Calculated properties

Calculations on MnGaTeO<sub>6</sub> (C2/c, No. 15) with r2SCAN+U yield an E<sub>VBM</sub> − E<sub>VBM</sub>(opposite spin) of 0.36 eV and an opposite-spin conduction band edge above the CBM of 1.91 eV.
Calculations on K-jarosite (KFe<sub>3</sub>(SO<sub>4</sub>)<sub>2</sub>(OH)<sub>6</sub>) with r2SCAN+U yield an E<sub>VBM</sub> − E<sub>VBM</sub>(opposite spin) of 0.47 eV and an opposite-spin conduction band edge above the CBM of 0.20 eV.